According to DFT (r2SCAN), LaY5As6 (C2/m) has an average bond length from As to its 6 closest atoms of 2.946 angstrom.
According to DFT (PBEsol), Al10As5P3Sb2 (Pm, no. 6) has an average bond length from As to its 6 closest atoms of 2.603 angstrom and an average bond length from P to its 6 closest atoms of 2.551 angstrom.
At the DFT (r2SCAN) level, Sc6As2PSb2Bi (C2/m, no. 12) shows an average bond length from As to its 6 closest atoms of 2.758 angstrom and an average bond length from P to its 6 closest atoms of 2.707 angstrom.
According to DFT (r2SCAN), Sc6AsP2Sb3 (C2/m) has an average bond length from As to its 6 closest atoms of 2.742 angstrom and an average bond length from P to its 6 closest atoms of 2.697 angstrom.